Calculated properties

A surface O atom (bonded to Si, and to Hf of the adsorbate; 0.3 Å below the adsorbate-free surface's top heavy atom) beside the adsorbed product of the step O-Hf(OEt)3* → O-HfH(OEt)2* + MeCH=O (earlier: Hf(OEt)4 monomer binds at O-H and loses OEt as EtOH) on SiO2(101) (α-cristobalite, single SiOH: 4.9 nm⁻²) (adsorbed at an areal density of 0.61/nm²) was studied in HSE06 ΔSCF on r2SCAN+rVV10 geometries (remark: its lab check passed, but had no case like this; the product may have lower forms), where its O 1s core-level binding energy (CLBE, from the surface's pre-adsorption vacuum level, aligned to one measured peak) equals 536.72 eV and its O 1s binding energy shift relative to the substrate peak equals -1.23 eV. A surface O atom (bonded to Hf, and to Ta of the adsorbate; accepting an H bond from O; level with the adsorbate-free surface's top heavy atom) beside the adsorbed product of the step O-H* + Ta(NtBu)(NEt2)3 → O-Ta(NtBu)(NEt2)2* + HNEt2 on hydroxylated monoclinic HfO2(-111) surface (2.3 terminal OH/nm², 2.3 bridging OH/nm²) (adsorbed at an areal density of 0.76/nm²) was studied in PBEsol ΔSCF on r2SCAN+rVV10 geometries (remark: its lab check passed, but had no case like this; the product may have lower forms), where its O 1s core-level binding energy (CLBE, from the surface's pre-adsorption vacuum level, aligned to one measured peak) equals 535.43 eV and its O 1s binding energy shift relative to the substrate peak equals 0.09 eV.